Computed values

## bare TiN(100) surface, O atom (bonded to Ti of the surface) of adsorbed atomic O, coverage 0.86 per nm²
r2SCAN+rVV10 results
remark: a bond of the surface opens
r(O_ads–Ti_surf): 1.64 angstrom
height relative to the topmost heavy atom of the surface before adsorption: 2.1 angstrom